r2SCAN+rVV10 gives the reaction W-[C2H6Si]* + HfCl4 → W-HfCl3* + [C2H6Si]Cl* at a full inhibitor layer of dichlorodimethylsilane (bound by SiMe2Cl2 → SiC2H6* + 2 Cl*; 2.0 per nm²) on bare W(110) (1.48 nm² cell) (remark: not checked against measurements; from a constrained structure, not a true saddle) a transition-state energy (relative to the separated reactants) of 1.26 eV and an activation barrier (from the adsorbed state) of 2.41 eV.
r2SCAN+rVV10 predicts that the reaction O-Hf(C5H5)(NMe2)2* + O3 → O-Hf(C5H5)(NMe2)(NMeCH2-OOOH)* (oxidant's insertion; following O-H* + HfCp(NMe2)3 → O-Hf(C5H5)(NMe2)2* + HNMe2; the grafted Hf is bonded to one O of the surface) on α-cristobalite SiO2(101) surface with a single-silanol density of 4.9 nm⁻² (1.63 nm² slab cell) (remark: not checked against measurements; a barrierless path may exist; a higher saddle may lie on the way; a lower path may exist; one determinant describes ozone poorly) has a transition-state energy (relative to the separated reactants) of -0.72 eV and a reverse barrier of 2.00 eV.